DFT results

Formula & Space group & Functional & Result \\
\hline
ScAg$_6$Al$_6$ & Immm, no. 71 & DFT-r2SCAN & average Bader volume of Sc 12.8 Å3; average Bader volume of Ag 22.6 Å3; average Bader volume of Al 12.0 Å3 \\
C7H6AgF3N2O2 & P-1 & r²SCAN+rVV10 & average Bader volume of Ag 21.4 Å3; average Bader volume of C 8.3 Å3; average Bader volume of O 15.8 Å3; average Bader volume of N 13.2 Å3; average Bader volume of H 4.9 Å3; average Bader volume of F 14.7 Å3 \\
NaInTaCl$_6$ & P$\bar{3}$1c, no. 163 & r²SCAN+rVV10 & average Bader volume of Na 9.1 Å3; average Bader volume of In 30.4 Å3; average Bader volume of Ta 12.3 Å3; average Bader volume of Cl 33.1 Å3 \\
BaSr$_{14}$Mg & Amm2, no. 38 & DFT-r2SCAN & average Bader volume of Ba 48.2 Å3; average Bader volume of Sr 53.3 Å3; average Bader volume of Mg 78.4 Å3 \\
AgRuF6 & F-43m & DFT-r2SCAN & average Bader volume of Ag 19.1 Å3; average Bader volume of Ru 9.1 Å3; average Bader volume of F 14.4 Å3 \\
B2Fe3Zn & C2/m & DFT-r2SCAN & average Bader volume of Fe 9.9 Å3; average Bader volume of Zn 12.8 Å3; average Bader volume of B 7.6 Å3 \\
Y2ZnO4 & C2/m & DFT-r2SCAN & average Bader volume of Y 12.3 Å3; average Bader volume of Zn 13.6 Å3; average Bader volume of O 14.9 Å3 \\
SrPt$_3$Al$_2$ & P6/mmm, no. 191 & DFT-r2SCAN & average Bader volume of Sr 17.7 Å3; average Bader volume of Pt 26.4 Å3; average Bader volume of Al 6.3 Å3 \\